Calculated properties

[DFT (PBE)] SrCaFeNbO₆ in F4̄3m, #216: largest spin moment on one atom = 2.446 μB
[DFT-LDA] Sr₂NbRuO₆ in I4/m, #87: largest spin moment on one atom = 0.001 μB
[vdW-DF] MnSe in R3̄m, #166: largest spin moment on one atom = 4.354 μB
[r²SCAN+rVV10] Ge₂V₂Te₅ in P3̄m1, #164, P3̄m1-ordered, unlike-pair fraction 29%: largest spin moment on one atom = 2.250 μB
[DFT (PBE)] Hf2TiVO8 in P-42m: largest spin moment on one atom = 0.947 μB
[DFT-LDA] CuV₂Se₄ in Fd3̄m, #227, at the lattice parameters of CuCr₂Se₄: largest spin moment on one atom = 1.280 μB
[PBE+U] Mg₆CrNi₃O₁₂ in R32, #155: largest spin moment on one atom = 2.900 μB
[DFT (PBE)] WTi₂ReS₈ in P6̄m2, #187, (0001) biaxial strain, ε = +1.6% (remark: doubtful: the cells may be in different spin or electronic states, so their differences needn't come from the stated change): largest spin moment on one atom = 0.000 μB
[r2SCAN meta-GGA] Sr₄Fe₆SeO₁₆ in Fmm2, #42: largest spin moment on one atom = 3.970 μB
[DFT (PBE)] CoZnO₂ in Cm, #8: largest spin moment on one atom = 2.378 μB
[PBE+U] LiMnPO4 in Pnma: largest spin moment on one atom = 4.553 μB [experiment: ordered moment 5.2 μB (olivine, for Mn, neutron diffraction)]
[r2SCAN meta-GGA] Fe₅B₃O₉F in Cm, #8: largest spin moment on one atom = 3.690 μB
[r2SCAN meta-GGA] V₂S₃Se, two-dimensional crystal, biaxial in-plane strain ε = +2%: largest spin moment on one atom = 1.122 μB, energy relative to the unstrained cell = 9.466 meV/atom, mean in-plane stress, positive in tension = 2.517 N/m
[SCAN] rhodochrosite (MnCO₃), (101̄0) biaxial strain, ε = -0.5%: largest spin moment on one atom = 4.556 μB [experiment: unstrained MnCO3 (calcite, R-3c): ordered moment 5 μB (for Mn)]
[r2SCAN meta-GGA] Tl6MnO4 in P63mc: largest spin moment on one atom = 4.350 μB
[DFT (PBE)] Zr2FeSe2S2 in Cm, -0.5% biaxial strain in the (001) plane: largest spin moment on one atom = 2.221 μB, energy relative to the unstrained cell = 0.441 meV/atom, mean in-plane stress, positive in tension = -0.596 GPa
[r2SCAN meta-GGA] Li₂WNi₃O₈ in P6₃mc, #186: largest spin moment on one atom = 1.190 μB
[r2SCAN meta-GGA] Cu3CrF7 in C2/c: largest spin moment on one atom = 2.860 μB
[DFT (PBEsol)] LiFe₆Ge₄ in R3̄m, #166, (0001) biaxial strain, ε = +1.5%: largest spin moment on one atom = 1.692 μB, mean in-plane stress, positive in tension = 4.749 GPa
[r2SCAN meta-GGA] Co₂RhNiP₂ in P6̄2m, #189: largest spin moment on one atom = 0.921 μB
[PBE+U] V₄Ni₃AgO₁₂ in C2/m, #12: largest spin moment on one atom = 1.760 μB
[r2SCAN meta-GGA] MnS in Cmc2₁, #36: largest spin moment on one atom = 4.166 μB [experiment: MnS (α, Fm-3m): ordered moment 5 μB (for Mn, 4.2 K)]
[PBEsol+U] Hf₂TaTiO₈ in P4̄m2, #115: largest spin moment on one atom = 0.705 μB
[r2SCAN meta-GGA] AgCdNiF₆ in P3̄1c, #163: largest spin moment on one atom = 1.830 μB